Calculated properties

melt-quenched amorphous InGaZnO$_4$ (quench rate 270 K/ps), O atom (bonded to 1 In, 1 Ga and 1 Zn at 1.83 to 2.09 Å), undefected host, quenched structure no. 8 | r2SCAN with semicore states (remark: such values missed their lab check; a learned potential made the glass) | electric quadrupole coupling constant C_Q of the O-17 nucleus 5.20 MHz